DFT results

Q: What does HSE06 on r2SCAN geometries give for an O atom (bonded to 2 In and 2 Ga; 3.16 Å from the defect) at an O vacancy holding one H (charge -1; as H on metal; the missing O was bonded to 2 In and 1 Ga; nearest metals In at 1.6 Å, Ga at 1.8 Å, In at 2.5 Å, Ga at 3.1 Å and Ga at 3.3 Å) in amorphous In-Ga-O with In:Ga = 1:2 (remark: such values missed their lab check; a learned potential made the glass; metals trap two of the electrons, and in HSE06 such forms are almost never as stable as charge +1)?
A: The ¹⁷O quadrupole coupling constant (C_Q) is 2.55 MHz.

Task: estimate the LAK on r2SCAN geometries result for an O atom (bonded to 4 In at 2.15 to 2.51 Å) in amorphous In-Zn-O with In:Zn = 2:1 (sample 6, generated by quenching, no defect introduced) (remark: such values missed their lab check; a learned potential made the glass).
Answer: ¹⁷O quadrupole coupling constant (C_Q) 2.28 MHz

Task: estimate the HSE06 on r2SCAN geometries result for an O atom (neighbours Ga at 1.83 Å (which has 4 O), Zn at 1.92 Å (4 O), In at 2.12 Å (5 O); 2.49 Å from the defect) at an O vacancy with one H 2.4 Å away (charge -1; as H on metal; the missing O was bonded to 1 In, 1 Ga and 2 Zn; the metals nearest to the vacant site are In at 1.7 Å, In at 1.9 Å, Ga at 2.5 Å, In at 2.5 Å and In at 3.4 Å) in amorphous In-Ga-Zn oxide (In:Ga:Zn = 3:2:1) (remark: such values missed their lab check; a learned potential made the glass; it may ionize in a larger cell; metals trap two of the electrons, and in HSE06 such forms are almost never as stable as charge +1).
Answer: ¹⁷O quadrupole coupling constant (C_Q) 3.67 MHz and quadrupolar asymmetry parameter ηQ 0.71

Task: estimate the LAK on r2SCAN geometries result for an O atom (bonded to 3 Ga at 1.86 to 1.94 Å) in amorphous In-Ga-O with In:Ga = 1:5 (sample 3, generated by quenching, no defect introduced) (remark: such values missed their lab check; a learned potential made the glass).
Answer: ¹⁷O quadrupole coupling constant (C_Q) 4.69 MHz

Task: estimate the DFT-r2SCAN result for an O atom (of a hydroxyl; neighbours Ga at 2.05 Å (which has 5 O), Zn at 2.15 Å (4 O), In at 2.33 Å (5 O); H at 0.972 Å; 0.97 Å from the defect) at interstitial H (charge +1; as a hydroxyl; nearest metals Ga at 2.4 Å, Zn at 2.6 Å, In at 2.7 Å, Ga at 3.2 Å and Zn at 3.3 Å) in low-density amorphous structure of InGaZnO4 at 4.75 grams per cubic centimetre (remark: such values missed their lab check; a learned potential made the glass; includes a lasting rearrangement of the glass).
Answer: ¹⁷O quadrupole coupling constant (C_Q) -5.51 MHz and quadrupolar asymmetry parameter ηQ 0.62

Q: What does DFT-r2SCAN give for an O atom (bonded to 4 Zn; 2.71 Å from the defect) at an O vacancy with one H 2.1 Å away (charge -1; as H on metal; the missing O was bonded to 1 Ga and 2 Zn; the metals nearest to the vacant site are Ga at 1.4 Å, Zn at 1.7 Å, Zn at 1.7 Å, Zn at 2.9 Å and Ga at 3.2 Å) in amorphous Ga-Zn-O with Ga:Zn = 1:5 (remark: such values missed their lab check; a learned potential made the glass; metals trap two of the electrons, and in HSE06 such forms are almost never as stable as charge +1)?
A: The ¹⁷O quadrupole coupling constant (C_Q) is 1.47 MHz and the quadrupolar asymmetry parameter ηQ is 0.62.

Task: estimate the HSE06 on r2SCAN geometries result for an O atom (bonded to 2 Ga and 1 Zn; 3.14 Å from the defect) at an O vacancy (charge 0; the missing O was bonded to 3 Ga; nearest metals Ga at 1.5 Å, Ga at 1.9 Å, Ga at 2.2 Å, Ga at 3.1 Å and Zn at 3.4 Å) in amorphous Ga-Zn-O with Ga:Zn = 2:1 (remark: such values missed their lab check; a learned potential made the glass; includes a lasting rearrangement of the glass).
Answer: ¹⁷O quadrupole coupling constant (C_Q) 4.27 MHz

Task: estimate the r2SCAN with semicore states result for an O atom (bonded to 2 Ga and 1 Zn at 1.83 to 2.03 Å) in amorphous 1:2:1 indium-gallium-zinc oxide (sample 6, generated by quenching, no defect introduced) (remark: such values missed their lab check; a learned potential made the glass).
Answer: ¹⁷O quadrupole coupling constant (C_Q) 4.59 MHz